DFT results

## Cd2 S4 Se1 Zn3 (#119)
Stillinger-Weber (force field) results
elastic constant C44: 39.28 GPa
Poisson's ratio from the Hill-averaged bulk and shear moduli: 0.291
longitudinal sound speed in the polycrystalline material: 5.128 km s⁻¹
transverse sound velocity vt of the polycrystalline aggregate: 2.786 km s⁻¹
θD from the mean sound velocity: 328.3 K

## Sc2Pd2Pb intermetallic (#127)
PET-OMat-S (machine-learned potential) results
elastic constant C44: 36.90 GPa
ω_max(Γ) of the simulation cell: 224.6 cm-1
Poisson's ratio from the Hill-averaged bulk and shear moduli: 0.325
longitudinal sound speed in the polycrystalline material: 4.082 km s⁻¹
transverse sound velocity vt of the polycrystalline aggregate: 2.078 km s⁻¹
θD from the mean sound velocity: 255.6 K

## MgRhPdZn (F-43m)
GGA-PBEsol results
elastic constant C44: 90.39 GPa
Poisson's ratio from the Hill-averaged bulk and shear moduli: 0.301
longitudinal sound speed in the polycrystalline material: 5.218 km s⁻¹
transverse sound velocity vt of the polycrystalline aggregate: 2.783 km s⁻¹
θD from the mean sound velocity: 383.8 K

## In2PSb (P-3m1)
PET-OMat-S (machine-learned potential) results
elastic constant C44: 23.38 GPa
Poisson's ratio from the Hill-averaged bulk and shear moduli: 0.380
longitudinal sound speed in the polycrystalline material: 3.274 km s⁻¹
transverse sound velocity vt of the polycrystalline aggregate: 1.442 km s⁻¹
θD from the mean sound velocity: 165.7 K